First-principles data

Compound	System	Theory	Remark	Result
pristine Ru(0001)	reaction Ru(tmm)(CO)3 → C7H5O3Ru* + H* (by C-H scission; Ru(tmm)(CO)3 = tricarbonyl(trimethylenemethane)ruthenium) at a full inhibitor layer of hexafluoroacetylacetone (enol) (bound by Hhfac → C5HO2F6* + ½ H2; 2.5 per nm²), simulation cell cross-section 1.57 nm²	r2SCAN+rVV10	not checked against measurements; the inhibitors move aside, over an unknown barrier	apparent activation energy relative to the separated reactants 1.00 eV; barrier height measured from the adsorbed state 1.49 eV; change in transition-state energy on inhibition, inhibited minus uninhibited, most favourable site on each surface 4.63 eV; reaction energy to the adsorbed products, relative to the separated reactants 0.43 eV
amorphous Si3N4 film surface with NH2 and NH site densities of 4.3 and 4.3 nm⁻², respectively	reaction [C8H17O3P]H* + HfCl4 → [C8H17O3P]HfCl3* + HCl at a full inhibitor layer of octylphosphonic acid (bound by OctPO3H2 + NH2* → PC8H18O3* + NH3; 4.3 per nm²), less one molecule per cell,, simulation cell cross-section 1.16 nm²	HSE06-D3(BJ)//r2SCAN+rVV10	not checked against measurements; from a constrained structure, not a true saddle; its edge-sharing tetrahedra may be unusually reactive; one patch of a glass that a learned potential made; the reference layer relaxed to a lower form; the slab has a lower form; the top may be a constrained point on the way into the layer	apparent activation energy relative to the separated reactants -0.31 eV
pristine W(110)	reaction Mo(cht)(CO)3 → Mo(cht)(CO)2* + CO* (Mo(cht)(CO)3 = tricarbonyl(cycloheptatriene)molybdenum) at a full inhibitor layer of butanal (bound by butanal → C4H7O* + ½ H2; 4.0 per nm²), less one molecule per cell,, simulation cell cross-section 1.48 nm²	optB88-vdW//r2SCAN+rVV10	not checked against measurements; a higher saddle may lie on the way; from a constrained structure, not a true saddle; the inhibitors move aside, over an unknown barrier	apparent activation energy relative to the separated reactants -1.98 eV; barrier height measured from the adsorbed state 0.53 eV; change in transition-state energy on inhibition, inhibited minus uninhibited, most favourable site on each surface 2.83 eV
pristine Cu(100)	reaction MoCl5 → MoCl4* + Cl* at a full inhibitor layer of butanethiol (bound by BuSH → C4H9S* + ½ H2; 5.9 per nm²), simulation cell cross-section 1.01 nm²	r2SCAN+rVV10	not checked against measurements; an unconfirmed saddle	apparent activation energy relative to the separated reactants 0.53 eV; change in transition-state energy on inhibition, inhibited minus uninhibited, most favourable site on each surface 4.73 eV
m-ZrO2(-111) hydroxylated with 4.5 bridging OH nm⁻²	reaction [C4H8O]H* + MoCl5 → [C4H8O]MoCl4* + HCl at a full inhibitor layer of butanal (bound by butanal + H* → C4H9O*; 3.0 per nm²), less one molecule per cell,, simulation cell cross-section 1.33 nm²	r2SCAN+rVV10	not checked against measurements; other bonds change too	apparent activation energy relative to the separated reactants -1.13 eV; barrier height measured from the adsorbed state 0.47 eV; reaction energy to the fully separated products, referenced to the separated reactants -1.91 eV
amorphous SiO2 surface bearing 4.1 OH groups per nm²	reaction O-H* + MoO2Cl2 → O-MoO2Cl* + HCl at a full inhibitor layer of butanoic acid (bound by nPrCOOH + OH* → C4H7O2* + H2O; 3.4 per nm²), simulation cell cross-section 1.45 nm²	ωB97M-V//r2SCAN+rVV10	not checked against measurements; an unconfirmed saddle; one patch of a glass that a learned potential made; the slab has a lower form	apparent activation energy relative to the separated reactants 0.76 eV
bare a-HfO2	reaction O-[C3H9Si]* + Hf(NMe2)4 → O-Hf(NMe2)3* + [C3H9Si]NMe2 (Hf(NMe2)4 = tetrakis(dimethylamido)hafnium) at a full inhibitor layer of (dimethylamino)trimethylsilane (bound by SiMe3(NMe2) → SiC3H9* + C2H6N*; 0.8 per nm²), simulation cell cross-section 1.19 nm²	r2SCAN+rVV10	not checked against measurements; one patch of a glass that a learned potential made	apparent activation energy relative to the separated reactants -0.72 eV; barrier height measured from the adsorbed state 1.36 eV; reaction energy to the adsorbed products, relative to the separated reactants -2.14 eV; reaction energy to the fully separated products, referenced to the separated reactants -1.21 eV
bare TiN(100)	reaction [C4H11Si]* + Ru(tmm)(CO)3 → [C4H11Si]Ru(tmm)(CO)2* + CO (Ru(tmm)(CO)3 = tricarbonyl(trimethylenemethane)ruthenium) at a full inhibitor layer of butylsilane (bound by SiH3(nBu) → SiC4H11* + ½ H2; 5.6 per nm²), less one molecule per cell,, 1.78 nm² cell	optB88-vdW//r2SCAN+rVV10	not checked against measurements; from a constrained structure, not a true saddle	apparent activation energy relative to the separated reactants 4.10 eV; barrier height measured from the adsorbed state 4.81 eV
bare Mo(110)	reaction Ta(NtBu)(NMe2)3 → C10H26N4Ta* + H* (by C-H scission; Ta(NtBu)(NMe2)3 = (tert-butylimido)tris(dimethylamido)tantalum) at a full inhibitor layer of butanethiol (bound by BuSH → C4H9S* + ½ H2; 5.9 per nm²), 1.54 nm² cell	rev-vdW-DF2//r2SCAN+rVV10	not checked against measurements; from a constrained structure, not a true saddle; the inhibitors move aside, over an unknown barrier	apparent activation energy relative to the separated reactants 6.25 eV; barrier height measured from the adsorbed state 6.80 eV; change in transition-state energy on inhibition, inhibited minus uninhibited, most favourable site on each surface 9.23 eV
wurtzite-phase ZnO(0001) hydroxylated to a coverage of 5.6 bridge-bonded OH per nm²	reaction HfCl4 → HfCl3* + Cl* at a full inhibitor layer of butanethiol (bound by BuSH + OH* → C4H9S* + H2O; 5.5 per nm²), simulation cell cross-section 1.44 nm²	HSE06-D3(BJ)//r2SCAN+rVV10	not checked against measurements; a higher saddle may lie on the way; an unconfirmed saddle; other bonds change too; the polar slab has an unscreened field	apparent activation energy relative to the separated reactants 1.69 eV; barrier height measured from the adsorbed state 2.09 eV
Si0.5Ge0.5(100) surface with each dimer's Si bearing OH and its Ge bearing H, on alternate sides of the dimer row	reaction O-H* + Hf(NMe2)4 → O-Hf(NMe2)3* + HNMe2 (Hf(NMe2)4 = tetrakis(dimethylamido)hafnium) at a full inhibitor layer of (dimethylamino)trimethylsilane (bound by SiMe3(NMe2) + H* → SiC3H9* + C2H7N; 3.3 per nm²), less one molecule per cell,, simulation cell cross-section 1.22 nm²	optB88-vdW//r2SCAN+rVV10	not checked against measurements; from a constrained structure, not a true saddle; one random arrangement of the alloy	apparent activation energy relative to the separated reactants -0.90 eV; barrier height measured from the adsorbed state 0.16 eV
disordered RuO2 layer on Ru(0001), with 3.8 OH per nm² (a model of ruthenium's native oxide)	reaction HfCp2Cl2 → Hf(C5H5)Cl2* + C5H5* (with further changes of bonds; HfCp2Cl2 = dichlorobis(cyclopentadienyl)hafnium), simulation cell cross-section 1.57 nm²	rev-vdW-DF2//r2SCAN+rVV10	r2SCAN+rVV10 missed its lab check on barriers; a lower path may exist; its electronic state is in doubt; one patch of a glass that a learned potential made; other bonds change too	apparent activation energy relative to the separated reactants -0.19 eV
(0001)-oriented hexagonal La2O3 with a hydroxyl-terminated surface carrying 10.0 OH sites per nm²	reaction HfCl4 → HfCl3* + Cl* at a full inhibitor layer of aniline (bound by aniline + OH* → C6H6N* + H2O; 3.3 per nm²), less one molecule per cell,, simulation cell cross-section 1.20 nm²	optB88-vdW//r2SCAN+rVV10	not checked against measurements; from a constrained structure, not a true saddle; the inhibitors move aside, over an unknown barrier; the slab has a lower form; the surface has many forms, and lower ones may exist	apparent activation energy relative to the separated reactants -1.26 eV; barrier height measured from the adsorbed state 0.48 eV; change in transition-state energy on inhibition, inhibited minus uninhibited, most favourable site on each surface 1.65 eV
amorphous Al2O3 surface bearing 7.2 OH groups per nm²	reaction O-[C3H9Si]* + ZnEt2 → O-ZnEt* + [C3H9Si]Et (ZnEt2 = diethylzinc) at a full inhibitor layer of (dimethylamino)trimethylsilane (bound by SiMe3(NMe2) + H* → SiC3H9* + C2H7N; 2.7 per nm²), less one molecule per cell,, simulation cell cross-section 1.11 nm²	r2SCAN+rVV10	not checked against measurements; one patch of a glass that a learned potential made; the slab has a lower form	apparent activation energy relative to the separated reactants 1.17 eV; barrier height measured from the adsorbed state 2.39 eV; reaction energy to the adsorbed products, relative to the separated reactants -0.09 eV; reaction energy to the fully separated products, referenced to the separated reactants 0.53 eV
Mo native oxide, modeled as a-MoO3 with 4.1 OH/nm²	reaction Ru(tmm)(CO)3 → Ru(tmm)(CO)2* + CO (Ru(tmm)(CO)3 = tricarbonyl(trimethylenemethane)ruthenium) at a full inhibitor layer of bis(dimethylamino)dimethylsilane (bound by SiMe2(NMe2)2 + H* → SiC4H12N* + C2H7N; 2.0 per nm²), less one molecule per cell,, simulation cell cross-section 1.46 nm²	HSE06-D3(BJ)//r2SCAN+rVV10	not checked against measurements; an unconfirmed saddle; one patch of a glass that a learned potential made	apparent activation energy relative to the separated reactants 1.11 eV; barrier height measured from the adsorbed state 2.08 eV; change in transition-state energy on inhibition, inhibited minus uninhibited, most favourable site on each surface 0.07 eV
bare Co(0001)	reaction CoCp(CO)2 → Co(C5H5)(CO)* + CO* (CoCp(CO)2 = dicarbonyl(cyclopentadienyl)cobalt) at a full inhibitor layer of acetylacetone (enol) (bound by Hacac → C5H7O2* + ½ H2; 2.7 per nm²), 1.47 nm² cell	r2SCAN+rVV10	not checked against measurements; from a constrained structure, not a true saddle; the inhibitors move aside, over an unknown barrier; the top may be a constrained point on the way into the layer	apparent activation energy relative to the separated reactants 0.95 eV; change in transition-state energy on inhibition, inhibited minus uninhibited, most favourable site on each surface 3.48 eV
pristine C54-TiSi2(001)	reaction C5H7O2* + H2O → Hacac + OH* at a full inhibitor layer of acetylacetone (enol) (bound by Hacac → C5H7O2* + H*; 2.6 per nm²), simulation cell cross-section 1.57 nm²	RPBE//r2SCAN+rVV10	r2SCAN+rVV10 missed its lab check on layers' densities and losses; the slab has a lower form	apparent activation energy relative to the separated reactants 0.28 eV; reaction energy to the fully separated products, referenced to the separated reactants 0.34 eV
pristine Pt(111)	reaction Ru(dmpd)2 → C14H21Ru* + H* (by C-H scission; Ru(dmpd)2 = bis(2,4-dimethylpentadienyl)ruthenium), simulation cell cross-section 1.07 nm²	rev-vdW-DF2//r2SCAN+rVV10	r2SCAN+rVV10 missed its lab check on barriers; a higher saddle may lie on the way; its electronic state is in doubt	apparent activation energy relative to the separated reactants -1.13 eV
distorted bare cubic TaN(100) surface	reaction Mo(cht)(CO)3 → MoC10H8O3* (in which its C bonds to the surface's N; Mo(cht)(CO)3 = tricarbonyl(cycloheptatriene)molybdenum), simulation cell cross-section 1.54 nm²	rev-vdW-DF2//r2SCAN+rVV10	r2SCAN+rVV10 missed its lab check on barriers; a structure isn't fully relaxed; its electronic state is in doubt; the ideal slab's distortion is peculiar to this cell	apparent activation energy relative to the separated reactants -1.63 eV
Si(110):H with one Si–H bond per top-layer atom	reaction Si-H* + Hf(NEtMe)4 → Si-NEtMe* + HfH(NEtMe)3 (Hf(NEtMe)4 = tetrakis(ethylmethylamido)hafnium), simulation cell cross-section 1.25 nm²	ωB97M-V//r2SCAN+rVV10	r2SCAN+rVV10 missed its lab check on barriers; from a constrained structure, not a true saddle	apparent activation energy relative to the separated reactants 0.47 eV
clean NiAl (110) facet	reaction MoO2Cl2 → MoO2Cl* + Cl* at a full inhibitor layer of aniline (bound by aniline → C6H6N* + ½ H2; 4.3 per nm²), simulation cell cross-section 0.92 nm²	optB88-vdW//r2SCAN+rVV10	not checked against measurements; from a constrained structure, not a true saddle; the inhibitors move aside, over an unknown barrier; the top may be a constrained point on the way into the layer	apparent activation energy relative to the separated reactants 1.15 eV; change in transition-state energy on inhibition, inhibited minus uninhibited, most favourable site on each surface 3.45 eV
pristine Ir(111)	reaction MoO2Cl2 → MoO2Cl* + Cl* at a full inhibitor layer of aniline (bound by aniline → aniline*; 1.3 per nm²), less one molecule per cell,, simulation cell cross-section 1.59 nm²	rev-vdW-DF2//r2SCAN+rVV10	not checked against measurements; an unconfirmed saddle	apparent activation energy relative to the separated reactants -1.61 eV; barrier height measured from the adsorbed state 0.48 eV; change in transition-state energy on inhibition, inhibited minus uninhibited, most favourable site on each surface 0.22 eV